First-principles data

Within GGA-PBEsol, MgCoCuO3 (space group Pmn2_1) (remark: doubtful: the cell and its end members may not have kept one structure) is found to have an energy relative to the composition-weighted average of MgCu2O3 and MgCo2O3 in their Pmmn forms of 11.51 meV/atom.

Within GGA-PBEsol, Mg2Co3CuO6 (space group Pm) (remark: not the ground state; doubtful: the cell and its end members may not have kept one structure) is found to have an energy relative to the composition-weighted average of MgCu2O3 and MgCo2O3 in their Pmmn forms of 7.172 meV/atom.

Mg2CoCu3O6 (space group Pm) was studied in GGA-PBEsol (remark: doubtful: the cell and its end members may not have kept one structure), where its energy relative to the composition-weighted average of MgCu2O3 and MgCo2O3 in their Pmmn forms equals 2.977 meV/atom.